Simulation summary

Formula, Symmetry, Method, Result
cubic YPt₃(100)/cubic VN(100) junction, -, r2SCAN+rVV10, interfacial work of separation 2.65 J/m^2; shortest distance across the interface 2.12 angstrom; work function of YPt₃ minus that of VN 1.55 eV
cubic AlP(110) on a cubic BaF₂(111) substrate, -, r2SCAN+rVV10 with HSE06 band edges, VBO (AlP relative to BaF₂) 5.36 eV; CBO (AlP relative to BaF₂) -1.21 eV
cubic SrTiO₃(110)/cubic AlAs(110) junction, -, r2SCAN+rVV10, interfacial work of separation 1.70 J/m^2; shortest distance across the interface 1.81 angstrom; interface dipole -1.94 eV
hexagonal GaS(0001) on a hexagonal WSe₂(0001) substrate, -, r2SCAN+rVV10 with HSE06 band edges, VBO (GaS relative to WSe₂) -1.01 eV; CBO (GaS relative to WSe₂) -0.152 eV
orthorhombic Sn₂S₃(001) on a trigonal SiO₂(011̄1) substrate, -, r2SCAN+rVV10 with HSE06 band edges, VBO (Sn₂S₃ relative to SiO₂) 3.38 eV; CBO (Sn₂S₃ relative to SiO₂) -3.26 eV
NiCo₃, P6₃/mmc, r²SCAN, shear modulus μ 115 GPa; Young's modulus 294 GPa
P43212 ZnP2(001) on P42/mnm MgF2(110), -, r2SCAN+rVV10, interfacial work of separation 0.299 J/m^2; shortest distance across the interface 2.19 angstrom; interface dipole 0.119 eV
"In₀.₀₆₂₅Al₀.₅Ga₀.₄₃₇₅Sb/Ga₀.₇₅Al₀.₂₅Sb interface, strained to GaSb (110)", -, HSE06 + spin-orbit coupling, CBO (Ga0.75Al0.25Sb relative to In0.0625Al0.5Ga0.4375Sb) -0.140 eV; VBO (In0.0625Al0.5Ga0.4375Sb relative to Ga0.75Al0.25Sb) -0.0730 eV; calculated band gap of In₀.₀₆₂₅Al₀.₅Ga₀.₄₃₇₅Sb 1.10 eV; calculated band gap of Ga0.75Al0.25Sb 0.886 eV
hexagonal Mg(0001)/cubic RhSi(100) junction, -, r2SCAN+rVV10, interfacial work of separation 2.06 J/m^2; shortest distance across the interface 2.53 angstrom; work function of Mg minus that of RhSi -0.696 eV
cubic Rb₂PtCl₆(110)/rock-salt TmN(100) junction, -, r2SCAN+rVV10, interfacial work of separation 0.447 J/m^2; shortest distance across the interface 2.95 angstrom; interface dipole 1.59 eV
"In₀.₁₈₇₅Al₀.₇₅Ga₀.₀₆₂₅As/GaP₀.₁₈₇₅As₀.₈₁₂₅ interface, strained to GaAs (001)", -, HSE06 + spin-orbit coupling, CBO (GaP0.1875As0.8125 relative to In0.1875Al0.75Ga0.0625As) -0.0839 eV; VBO (In0.1875Al0.75Ga0.0625As relative to GaP0.1875As0.8125) -0.297 eV; calculated band gap of In₀.₁₈₇₅Al₀.₇₅Ga₀.₀₆₂₅As 1.84 eV; calculated band gap of GaP0.1875As0.8125 1.46 eV
Ca₄N₂S, Cmcm, derived from HSE06 and from an estimate of the branch point (r2SCAN+rVV10), shifted branch point energy EBP measured from the valence band edge 1.255 eV